DFT results

Compound; System; Theory; Remark; Oxygen-17 quadrupolar coupling C_Q [MHz]
amorphous InGaZnO4 of low density (4.75 g/cm³); "O atom (bonded to 2 In and 1 Ga; 3.48 Å from the defect) at interstitial H (charge -1; as H on metal; nearest metals In at 1.8 Å, Ga at 2.8 Å, In at 3.1 Å, In at 3.1 Å and Zn at 3.2 Å)"; LAK on r2SCAN geometries; "such values missed their lab check; a learned potential made the glass; usually not the lowest form at this charge"; 2.86